DFT results

1. Ca2Sn2SiGeO10 [C2, monoclinic]: SevenNet-0 (machine-learned potential) highest zone-center phonon frequency of the computed cell 866.3 cm-1, alloy formation enthalpy from the C2/c parent compounds CaSnSiO5 and CaSnGeO5 2.562 meV atom⁻¹
2. ordered Ga0.5Al0.5Sb (11-20) [R3m, rhombohedral], 4.3 Å slab: DFT (PBEsol) electron affinity (EA) 3.83 eV
3. HfSnO4 [P2_1/m, monoclinic]: revTPSS (remark: doubtful: it includes the strain energy of another functional's geometry) formation energy per atom -2.54 eV atom⁻¹
4. LaPd2Ge2 (100) [I4/mmm, tetragonal], 4.3 Å slab: DFT (PBE) (remark: doubtful: it includes the strain energy of another functional's geometry) surface energy 1.13 J m⁻²
5. tantalum mononitride (TaN) [P6_3/mmc, hexagonal], (10-10) facet, 10.0 Å slab: vdW-DF-C09 (remark: doubtful: it includes the strain energy of another functional's geometry) surface energy 2.84 J m⁻²
6. GeSc2Te4, Sb on the Ge site (Sb(Ge)) in a sheet, site fraction 1/4: DFT-LDA (remark: doubtful: the moment doesn't fit the electron count, so bands are partly filled on this k-mesh) calculated width of the largest electronic gap close to EF 0.436 eV, calculated highest occupied to lowest unoccupied eigenvalue gap 0.000 eV
7. ordered Cd0.5Mg0.5S (11-20) [P3m1, trigonal], 4.1 Å slab: HSE06@PBE calculated direct band gap 3.912 eV
8. CrOBr [Pmmn], sheet, 2 layers: rev-vdW-DF2 largest on-site spin moment 2.839 Bohr magnetons
9. lithium hydrogen sulfide (LiHS) [Pmc2_1, orthorhombic], neutral S vacancy defect (Vac(S)) (site 2 of 2), 24-atom simulation cell: mBJ calculated width of the largest electronic gap close to EF 4.780 eV, calculated highest occupied to lowest unoccupied eigenvalue gap 4.780 eV
10. cubic cadmium sulphide (110) [F-43m, cubic], 8.2 Å slab: SCAN calculated direct band gap 2.037 eV [experimental value: bulk CdS (sphalerite, F-43m): band gap 2.4 eV]
11. Sc2YInAl2N6 [P1]: HSE03 calculated width of the largest electronic gap close to EF 3.323 eV, calculated highest occupied to lowest unoccupied eigenvalue gap 3.323 eV
12. FeB-type YNi [Pnma, orthorhombic]: DFT (PBEsol) (remark: doubtful: it includes the strain energy of another functional's geometry) formation energy per atom -0.42 eV atom⁻¹
13. Li5Al4 [P-3m1, trigonal], Zn on the Al site (Zn(Al)) (next to 4 Al and 10 Li), site fraction 1/16: DFT (PBEsol) substitution energy E_sub -0.10 eV
14. BaSrZnAs2 [P3m1], (11-20) surface, 4.4 Å film: DFT (PBEsol) mean nearest-neighbor separation 2.719 Å, film thickness measured between the outermost atomic centers 2.953 Å, shortest interatomic distance 2.513 Å
15. HfTiSSe3 [C2/m, monoclinic]: rev-vdW-DF2 calculated energy gap 0.00 eV
16. MgCoF4 [Cmmm]: CHGNet 0.3.0 (machine-learned potential) bulk modulus B0 68 GPa
17. niobium monoxide (NbO) [Pm-3m, cubic], B on the O site (B(O)), site fraction 1/12: DFT (PBE) (remark: doubtful: it includes the strain energy of another functional's geometry) substitution energy E_sub 5.36 eV
18. zinc-blende SiGe [F-43m]: PET-OMAD-S (machine-learned potential) highest zone-center phonon frequency of the computed cell 402.9 cm-1
19. rubidium arsenide (Rb3As) [P6_3/mmc, hexagonal], Ge on the As site (Ge(As)), site fraction 1/6: DFT (PBE) substitution energy E_sub 1.81 eV
20. W2Mo2Se7Te [Cm], neutral Mo-on-Se antisite (site 1 of 7), 24-atom cell: rVV10 net magnetic moment of the simulation cell (spin only) 2 Bohr magnetons, largest on-site spin moment 1.375 Bohr magnetons
21. Ga6SeS5 [Cm, monoclinic], 2D sheet, 1-layer: PBE+D3(BJ) (remark: doubtful) ionization potential (IP) 6.23 eV
22. hexagonal diplatinum silicide: r2SCAN+rVV10 (remark: doubtful: it includes the strain energy of another functional's geometry) formation energy per atom -0.65 eV atom⁻¹ [experimental value: Pt2Si (I4/mmm): formation enthalpy -213 kJ/mol (298 K)]
23. GaAs, (10-10) film, about 10 Å thick: DFT-LDA electron affinity (EA) 4.25 eV
24. HfZr2TiO8 [I-4], neutral Zr vacancy (4-fold site), 24-atom cell: DFT (PBEsol) (remark: doubtful: the moment doesn't fit the electron count, so bands are partly filled on this k-mesh) net magnetic moment of the simulation cell (spin only) 1.002 Bohr magnetons, largest on-site spin moment 0.433 Bohr magnetons